Calculated properties

At the r2SCAN level, NbCo(001) (space group Pnma) (10.0 Å film) shows a surface formation energy of 2.5 J/m2.
At the WC level, Sr₄SnP (space group P4/mmm) (remark: doubtful: it includes the strain energy of another functional's geometry) shows an E_f of -0.7 eV per atom.
According to WC, ordered Cd₀.₆Zn₀.₄Te₀.₈Se₀.₂ (space group Cm) has a V/N of 31 Å³ per atom.
At the r2SCAN+SOC level, La₂Pd₆B(0001) (space group R3̄m) (15.4 Å film) shows a calculated Eg of 0.0 eV.
According to r2SCAN, the point defect Sn_In in Zr₂InC (space group R3̄m) (1 in 7) has a density of states within about 0.4 eV of the Fermi energy of 0.281 states/eV per atom.
According to SevenNet-0 (machine-learned potential), Sr₂SbBr (space group I4₁/amd) has an elastic stiffness constant C44 of 9.02 GPa, a Voigt-Reuss-Hill Poisson ratio ν_VRH of 0.349, an aggregate compressional wave velocity VP of 3.783 km/s, a vt (polycrystal) of 1.822 km/s and an elastic-constant Debye temperature TD of 184.2 K.
According to SOGGA, the point defect Cd_In in InAu₅Sb₂ (space group P2₁/m) (1 in 4) (remark: doubtful: it includes the strain energy of another functional's geometry) has an energy of substitution of 0.2 eV.
According to r2SCAN, the neutral point defect V_Zn in Sr₂RuZnO₆ (space group I4/m) (40-atom cell, from the pure elements) has an E_form of 4.7 eV.